Computed values

Crystal & Symmetry & Theory & States at the Fermi level per eV per atom of its element (Y 4d) & States at the Fermi level per eV per atom of its element (Zr 4d) \\
\hline
ZrY₅ & Amm2 & r2SCAN & 0.95 & 1.44 \\